Simulation summary

PBE+U run on Gd5GaAl2 (space group I4/mcm, tetragonal) finished: magnetic moment per atom = 4.78 μB per atom
r²SCAN run on TiNi2Zn (space group Fm-3m, cubic) finished: density = 7.786 g/cm³, mean nearest-neighbour distance = 2.518 Å, unit-cell edge length a = 5.816 Å, ⟨d⟩ from the Zn site to its 8 NNs = 2.518 Å
PBE run on YHf2Ta (space group Pmm2, orthorhombic), in the YHf2V lattice finished: average DOS within approximately ±0.2 eV of the Fermi level = 1.059 states/eV per atom, mean Fermi velocity ⟨vF⟩ = 2.605 10⁵ m/s
r²SCAN run on RbZnCO3F (space group P-6m2, hexagonal) finished: effective mass of electrons = 0.41 mₑ
PBE+D3(BJ) run on WHfS3Se (space group P3m1, trigonal) finished: formation energy from the elements = -1.03 eV per atom
SevenNet-l3i5 (machine-learned potential) run on ZrTiO4 (zirconium titanate) (space group I-4m2, tetragonal) finished: lowest zone-center optical phonon frequency (negative if imaginary) = -163.1 cm-1
WC run on Sr2HfRuO6 (space group I4/m, tetragonal) finished: average DOS within approximately ±0.2 eV of the Fermi level = 0.269 states/eV per atom, spin polarization around the Fermi energy = -93.70 %, maximum local spin moment = 1.300 μB
PBE run on SrCaTiSnO6 (space group I-4), -1% biaxial strain in the (100) plane (remark: doubtful) finished: effective mass of electrons = 0.73 mₑ
rev-vdW-DF2 run on PbCr2SnO6 (space group P4mm, tetragonal) finished: calculated electronic band gap = 0.00 eV
r²SCAN run on TiPtSi (space group F-43m), +0.5% uniaxial strain along [001] finished: calculated electronic band gap = 1.08 eV
PBEsol run on HfWO5 (space group C2/m, monoclinic), Cm chemical order, 71% hetero-pairs finished: atomic volume = 14.0 Å^3/atom
PBE+D3(BJ) run on HfSeS (space group P-3m1, trigonal), (0001) in-plane biaxial strain of +3%, no out-of-plane cell relaxation finished: mean nearest-neighbour distance = 2.631 Å, min. Se–1NN distance = 2.682 Å, maximum first-shell bond length around selenium = 2.683 Å
PBEsol run on Li3N (lithium nitride) (space group P6/mmm, hexagonal), (0001) in-plane biaxial strain of +1%, no out-of-plane cell relaxation finished: E_strain = 0.698 meV/atom, half-trace of the in-plane stress tensor (compression negative) = 1.530 GPa
PBE run on CsRbTeI6 (space group F-43m, cubic), uniaxial [001] strain of +4.5% finished: E_strain = 2.284 meV/atom, longitudinal stress in uniaxial tension (+) or compression (−) = 0.356 GPa
MACE-MPA-0 (machine-learned potential) run on InP (indium phosphide) (space group P63mc, hexagonal), in the InAs lattice finished: B0 = 39 GPa; vs observed: unstrained InP (F-43m): bulk modulus = 72.5 GPa
MACE-MPA-0 (machine-learned potential) run on TiTa3 (space group R-3m, rhombohedral) finished: formation energy from the elements = 0.04 eV per atom
PBE run on Ag5PS4Cl2 (space group Amm2) finished: hole conductivity effective mass (directional harmonic mean) = 1.387 mₑ
revPBE run on Si6C5Ge (space group P3m1, trigonal) (remark: doubtful) finished: average DOS within approximately ±0.4 eV of the Fermi level = 0.144 states/eV per atom
r²SCAN run on Au5Pd3Sn8 (space group P-3m1, trigonal), +0.75% biaxial strain parallel to (0001) finished: unit-cell edge length a = 4.250 Å, length of lattice vector c = 22.41 Å, density = 10.68 g/cm³, mean nearest-neighbour distance = 2.782 Å, min. Au–1NN distance = 2.771 Å, maximum first-shell bond length around gold = 2.876 Å
PET-OMat-S+D3(BJ) (machine-learned potential) run on In2GaAlN4 (space group P1), P1 order with 56% unlike pairs finished: formation energy from the elements = -0.47 eV per atom
LDA run on NbO2 (niobium dioxide) (space group I41/amd, tetragonal) finished: density = 6.152 g/cm³, mean nearest-neighbour distance = 1.980 Å, unit-cell edge length a = 3.959 Å, length of lattice vector c = 8.604 Å, minimum distance from Nb to any other atom = 1.980 Å; vs observed: NbO2 (I41/a): density = 5.9 g/cm³ (X-ray)
PBE run on Mg3ZnS3Se (space group Pmm2) (remark: doubtful) finished: hole conductivity effective mass (directional harmonic mean) = 0.627 mₑ
PBE run on Ge (space group P43212), +1.2% uniaxial strain along [110] finished: average lateral strain = -0.311 %
PBE run on NaTlSb2Se4 (space group C2/m, monoclinic), uniaxial [001] strain of -1% finished: atomic volume = 28.3 Å^3/atom